ScSe2 (space group P-1, #2), isolated sheet, 2L by SCAN+rVV10 -> ionization potential 6.37 eV
Au3Cu2, (001) film, about 13 Å thick ({111} on the underlying tetragonal axes), with Pd for the outermost Au by DFT-HSE06 -> density of states within about 0.2 eV of the Fermi level 0.229 states/eV per atom
KNa2P (space group Fm-3m), (110) surface, 12.7 Å film by DFT-PBEsol -> surface energy 0.44 J/m2
SrB2PbO6 (space group R-3), neutral O vacancy, 40-atom cell, from the pure elements by vdW-DF-cx (remark: doubtful: it includes the strain energy of another functional's geometry) -> formation energy 3.18 eV
ZnN6 (space group C2, #5) by DFT-HSE06 -> calculated widest gap near the Fermi level 5.256 eV, calculated gap between filled and empty levels 5.256 eV
LaMnSbO6 (space group P312, #149), neutral copper interstitial defect, pure-element reservoirs, 27-atom supercell by DFT-PBEsol -> formation energy 1.66 eV
AgH4WNS4 (space group I-4, #82), selenium substitutional on nitrogen, sublattice concentration 1/4 by N12 -> net spin moment of the cell 0.999 μB, largest spin moment on one atom 0.386 μB
CoPt2Cu2 (space group R3m) by DFT-PBEsol (remark: without LO-TO splitting) -> highest zone-center phonon 269 cm-1
ZrFeNiSi2 (space group I-4m2, #119) by DFT-PBEsol -> elastic constant C33 329.6 GPa, elastic constant C44 115.5 GPa, Poisson's ratio (Hill average) 0.263, longitudinal speed of sound in a polycrystal 7.209 km/s, transverse speed of sound in a polycrystal 4.085 km/s, elastic Debye temperature 570.5 K
Y6SiS5 (space group C2/m, #12), selenium substitutional on sulfur (site 2 of 3), with 20% selenium by TM -> density of states within about 0.4 eV of the Fermi level 0.380 states/eV per atom
CuHfP2 (space group P4/nmm, #129), (100)-oriented surface, d_slab = 10.6 Å by SevenNet-l3i5 (machine-learned potential) -> surface energy 1.41 J/m2
InSe, (001) film, about 9 Å thick, with Ga for the outermost In by DFT-PBEsol -> density of states within about 0.2 eV of the Fermi level 0.410 states/eV per atom